Simulation summary

[rVV10] CuNi in R3̄m, no. 166, on the lattice of PdNi (remark: doubtful): D(E) averaged from about 0.2 eV below to about 0.2 eV above E_F = 1.044 states/eV per atom, spin polarisation near the Fermi level = -31.13 %
[rev-vdW-DF2] C15 Pt₂Y: D(E) averaged from about 0.2 eV below to about 0.2 eV above E_F = 0.572 states/eV per atom
[DFT-PBE] MoReS₄, atomically thin sheet: D(E) averaged from about 0.2 eV below to about 0.2 eV above E_F = 0.501 states/eV per atom
[DFT-PBE] PbPt in P6₃/mmc, no. 194, +1% biaxial strain in the (10-10) plane: D(E) averaged from about 0.2 eV below to about 0.2 eV above E_F = 0.529 states/eV per atom, mean Fermi speed = 7.346 10⁵ m/s, total energy per atom referenced to zero strain = 1.821 meV atom⁻¹, average of the two in-plane principal stresses (tension taken as positive) = 1.265 GPa
[RPBE] As₂CoMnSr in I4̄m2, no. 119 (remark: doubtful): D(E) averaged from about 0.2 eV below to about 0.2 eV above E_F = 0.732 states/eV per atom, spin polarisation near the Fermi level = -35.03 %, largest local spin magnetic moment μ_spin = 1.900 Bohr magnetons
[SCAN] Mn2ZnAl in P4/mmm: D(E) averaged from about 0.2 eV below to about 0.2 eV above E_F = 0.538 states/eV per atom, mean Fermi speed = 4.168 10⁵ m/s, spin polarisation near the Fermi level = -49.77 %, largest local spin magnetic moment μ_spin = 3.003 Bohr magnetons
[DFT (r2SCAN)] MoReS₂Se₂ in P3m1, no. 156, at 1.5 GPa: D(E) averaged from about 0.2 eV below to about 0.2 eV above E_F = 0.446 states/eV per atom
[optB88-vdW] CoGaHf in P6̄2m, no. 189, -3% biaxial strain in the (10-10) plane: D(E) averaged from about 0.2 eV below to about 0.2 eV above E_F = 0.707 states/eV per atom, total energy per atom referenced to zero strain = 24.21 meV atom⁻¹, average of the two in-plane principal stresses (tension taken as positive) = -8.937 GPa
[DFT-PBEsol] ordered PtCoGe₀.₅Si₁.₅ in Pm, no. 6, +2.4% biaxial strain in the (001) plane, other dimensions held: D(E) averaged from about 0.2 eV below to about 0.2 eV above E_F = 0.248 states/eV per atom, average of the two in-plane principal stresses (tension taken as positive) = 9.742 GPa
[DFT-PBE] aluminum antimonide in Pmmn, no. 59, -0.8% biaxial strain in the (100) plane: D(E) averaged from about 0.2 eV below to about 0.2 eV above E_F = 0.490 states/eV per atom, mean Fermi speed = 7.205 10⁵ m/s, total energy per atom referenced to zero strain = 0.842 meV atom⁻¹, average of the two in-plane principal stresses (tension taken as positive) = -0.779 GPa
[DFT (r2SCAN)] cubic tetranickel nitride, +0.5% biaxial strain in the (110) plane: D(E) averaged from about 0.2 eV below to about 0.2 eV above E_F = 1.376 states/eV per atom, spin polarisation near the Fermi level = -71.03 %, largest local spin magnetic moment μ_spin = 0.817 Bohr magnetons
[DFT-PBE] C₄HfWZr₂ in Cm, no. 8: D(E) averaged from about 0.2 eV below to about 0.2 eV above E_F = 0.293 states/eV per atom
[DFT-PBE] Ni₂Pd in P3̄m1, no. 164: D(E) averaged from about 0.2 eV below to about 0.2 eV above E_F = 1.672 states/eV per atom, mean Fermi speed = 2.518 10⁵ m/s, spin polarisation near the Fermi level = -77.00 %, largest local spin magnetic moment μ_spin = 0.784 Bohr magnetons
[DFT (LDA)] NiPdSi₂ in P2₁, no. 4: D(E) averaged from about 0.2 eV below to about 0.2 eV above E_F = 0.309 states/eV per atom
[r2SCAN+SOC] δ′-NbN in P63/mmc: D(E) averaged from about 0.2 eV below to about 0.2 eV above E_F = 0.177 states/eV per atom, mean Fermi speed = 4.532 10⁵ m/s
[AM05] ordered Ta₀.₅Nb₀.₅C in R3̄m, no. 166: D(E) averaged from about 0.2 eV below to about 0.2 eV above E_F = 0.334 states/eV per atom, mean Fermi speed = 7.587 10⁵ m/s